Computed values

| Formula | Symmetry | Functional | Volume [Å³/atom] |
|---|---|---|---|
| ZnHgSe<sub>2</sub> | R3m, No. 160 | PET-MAD-S 1.6 (machine-learned potential) | 26.1 |
| Mg4Se3Te | P3m1 | PBEsol | 27.8 |